| Compound | Symmetry | Case | Theory | Remark | Result |
|---|---|---|---|---|---|
| CH3CHCH* → CH3CCH* + H* on θ-CuAl2(101) (Al/Cu-terminated) | - | - | r²SCAN+rVV10//rev-vdW-DF2 | the same calculation in rev-vdW-DF2 missed its lab check | activation energy (E_a) relative to the adsorbed reactant state 1.25 eV |
| aqueous cleavage of the Si-N bond of Si(OH)3-NHSi(OH)3 (a cluster model of silicon nitride) by the HO2⁻ anion with its O-O bond intact | - | associative attack at 1 molar etchant, with 3 more water molecules included explicitly | LC-ωPBE-D3(BJ)/SMD//B3LYP-D4 | this method missed its lab check; the change with temperature is unreliable; ωB97M-V's Si-N barriers are far below those from measured etch rates | lg(k/s⁻¹) per bond from Eyring theory at 80 °C and c(etchant) = 1 mol/L 6.1 |
| rutile stannic oxide | - | Sb on the Sn site neighboring In on the Sn site, charge +1, spin 1/2, about Cs symmetry, nucleus: Sn with 6 O at 1.99 to 2.15 Å, 2.15 Å from the atom with the most spin | r²SCAN on HSE06 geometries | the isotropic part lacks core polarization | isotropic ¹¹⁹Sn hyperfine coupling constant A_iso 130 MHz; ¹¹⁹Sn dipolar hyperfine coupling T (A∥ = a_iso + 2T) 4.10 MHz |
| bare monoclinic HfO2(-111) | - | surface Hf atom (bonded to 6 O, and to I of the adsorbate; 1.4 Å below the adsorbate-free surface's top heavy atom; one of 4 alike) beside intact adsorbed HfI4, coverage 0.76 per nm² | r²SCAN ΔSCF on r²SCAN+rVV10 geometries | its lab check passed, but had no case like this; less sure for a transition metal in a compound | Hf 4f7/2 binding energy shift relative to the substrate peak -0.16 eV; initial-state term of ΔE_B(Hf 4f7/2) relative to the substrate line -0.06 eV; final-state term of ΔE_B(Hf 4f7/2) relative to the substrate peak -0.10 eV |
| monoclinic zirconium oxide | P21/c, no. 14 | Sc on the Zr site neighboring Cl on the O site, lowest-energy configuration for each charge state | HSE06 hybrid DFT | not checked against measurements | defect relaxation volume in charge state -1 at E_F = E_VBM 7.2 Å³; trace of the relaxation volume tensor for q = -1, E_F at the CBM 7.8 Å³ |
| one Cr atom on free-standing monolayer 1T-ZrS2 with one S vacancy in the upper face | - | at its deepest site | r²SCAN+rVV10 | - | out-of-plane position relative to the sheet center plane -1.92 Å; Q_B(Cr) 0.68 e; local magnetic moment on the Cr atom from Hirshfeld partitioning 3.21 Bohr magnetons; spin moment of the whole cell (N↑ − N↓) 2 Bohr magnetons; shortest chromium–sulfur distance 2.27 Å; shortest chromium–zirconium distance 2.92 Å |
| (0001) surface of β-Si3N4 bearing 6.0 NH2 and 6.0 NH per square nanometer | - | band of the rock of CH3 bonded to N (mixed with the antisymmetric deformation of CH3 bonded to N; the highest in wavenumber of 3 such; one mode per cell) at the reacting site after the step N-H* + Mo(NtBu)2(NMe2)2 → N-Mo(NtBu)2(NMe2)* + HNMe2, simulation cell of 1.5 nm² | r²SCAN+rVV10 | the product may have lower forms | contrib. of named motion to band 59 % |
| bare (110)-oriented tungsten surface | - | C atom (bonded to O and Ru, and to 2 W of the surface) of intact adsorbed RuCpEt(CO)2, 0.88 nm⁻² coverage | r²SCAN ΔSCF on r²SCAN+rVV10 geometries | its lab check passed, but had no case like this | binding energy of the C 1s photoemission line (zero at the Fermi level, calibrated using one measured line) 284.67 eV |
| aqueous HF attack breaking the Si-O bond at Si(CH3)2-O in the low-κ organosilicate ring model Si(CH3)2O(SiH2O)3 | - | associative attack at 1 molar etchant, with 3 more water molecules included explicitly | ωB97M-V/C-PCM//B3LYP-D4 | this method missed its lab check | G(reactant complex) − G(separated reactants) at 25 °C 39.8 kJ mol⁻¹; Gibbs energy of the addition intermediate at 25 °C measured from the isolated reactants 108.5 kJ mol⁻¹; relative free energy of the product complex (PC) at 25 °C, with the sum of the isolated reactants set to zero 26.9 kJ mol⁻¹ |
| lone Co atom on a substrate-free pristine 1T-ZrS2 single layer | - | - | rev-vdW-DF2 on r²SCAN+rVV10 geometries | not checked against measurements; assumes that the spin changes freely | through-plane migration barrier across the sheet from the deepest site 2.07 eV |
| vacancy-compensated HfO2:Y (space group Pca21, 12.5 at.% Y on a cation basis, 3.12% of O sites empty, dopants filling neighboring cation planes ⊥ c in turn) | - | uniform P → −P switching, polar ↔ spacer layer conversion, unstressed Hf28Y4O62 cell | r2SCAN meta-GGA | the same calculation in r2SCAN+rVV10 missed its lab check; a more distorted form of the stress-free polar phase is lower; real films switch at far lower fields | theoretical intrinsic coercivity from the steepest slope of the polarization-reversal path, forward 9.6 MV/cm; intrinsic coercive field for backward switching, from the steepest slope of the energy path 7.4 MV/cm |
| Cl⁻-induced Mo–O bond scission in the MoO3 model cluster MoO2(OH)-OMoO2OH in water | - | microsolvated by 3 extra waters, 1 mol/L etchant, metal binds the entering ligand first | ωB97M-V/SMD//B3LYP-D4 | this method missed its lab check; the change with temperature is unreliable; the vibrations don't confirm a saddle; the metal has fewer neighbors than in many solids, so may react far more easily than its film; the metal may hold too few waters; ωB97M-V's barriers on metals are below measured ones; forms with a further bridge, which can be much lower, were left out | effective activation Gibbs energy at 80 °C (maximum rise above the lowest preceding minimum, reactants included) 42.6 kJ mol⁻¹; lg(k/s⁻¹) per bond from Eyring theory at 80 °C and c(etchant) = 1 mol/L 6.6 |